Simulation summary

Within r2SCAN, Sc₆In₂O (Fm3̄m, cubic) is found to have a magnetic moment of 0.42 μB/atom.
Within HSE06, MgIn2O4 (Imma) is found to have a theoretical band gap of 2.97 eV.
Dy6Ga3Sn7 (P-6) was studied in phonons alone in PBEsol, at 300 K, where its mean free path of electrons at 300 K equals 10.8 nm.
Within GW (G₀W₀@r2SCAN), PON (Pca21) is found to have a theoretical band gap of 7.36 eV.
AgAuInGaTe₃Se (P1, triclinic) was studied in r2SCAN, where its formation energy equals -0.35 eV/atom.
Within r2SCAN+rVV10, KSb₂Se₄ (P1̄, triclinic) is found to have a density of 4.87 g/cm³, an energy above competing phases of -3 meV/atom and a cohesive energy of 3.05 eV/atom.
Within r2SCAN, NaSrS (P4/nmm, tetragonal) is found to have a density of 2.49 g/cm³, an energy above competing phases of 111 meV/atom, a cohesive energy of 3.47 eV/atom and a states at Fermi level of 0.21 per eV per atom.
Within r2SCAN, BeMoTe (Cmcm) is found to have a formation energy of -0.11 eV/atom.